First-principles data

| crystal | symmetry | theory | remark | maximum zone-center phonon frequency (no LO-TO splitting) [cm⁻¹] |
|---|---|---|---|---|
| BaZrSb2O8 | P-3m1, no. 164 | PBEsol | without LO-TO splitting | 910 |